When AsSe2 [R-3m] (on the lattice of SbSe2) is calculated with HSE12s, the near-Fermi-level density of states (DOS, window half-width ≈ 0.2 eV) is 0.655 states/eV per atom.